We ran r2SCAN on tetragonal Ca₂NdCd₂ (P4/mbm) and found that its density is 4.79 g/cm³, its energy above competing phases is 93 meV/atom and its states at Fermi level is 1.08 per eV per atom.
We ran r2SCAN on a dilute Cu solute in Os3B4 (P63/mmc) and found that its heat of solution of Cu is 1.90 eV, its heat of solution of Cu at saturation is 1.90 eV, its change of volume by one atom of Cu is -1.1 Å³ and its excess of the heat at saturation over that from the element is 0.00 eV.
When ScHf2TiC4 (R-3m) is calculated with r2SCAN, the shear modulus is 153 GPa and the Young's modulus is 373 GPa.
When the (110) face of orthorhombic AlCr₂O₅ (Cmcm) is calculated with r2SCAN, the work function is 5.10 eV.